First-principles data

crystal; functional; length of the breaking Ta-O bond in the transition state [Å]; abs(ν_imag) at the TS, rigid slab [cm⁻¹]; total net Bader charge of the adsorbed species in the TS geometry [e]; zero-point vibrational energy correction to the forward reaction barrier [eV]
dissociation of adsorbed Ta(CH3O)(NH3) to adsorbed Ta(NH3) and CH3O on N-terminated ε-TaN(10-11); rev-vdW-DF2; 3.35; 77; 0.44; -0.04